DFT results

Q: What does HSE06 ΔSCF on r²SCAN+rVV10 geometries give for a Cl atom (bonded to B, and to 2 Hf of the surface; one of 2 alike) of intact adsorbed BCl3 on clean monoclinic HfO2(001) surface (adsorbed at a surface density of 0.95 × 10¹⁴ per cm²) (remark: its lab check passed, but had no case like this; the surface is metastable, as it has a lower form; at best metastable, as a reacted form is lower; a bond of the surface opens)?
A: The binding energy E_b of the chlorine 2p3/2 level with respect to the vacuum level of the surface without adsorbates (calibrated to one measured line) is 205.23 eV.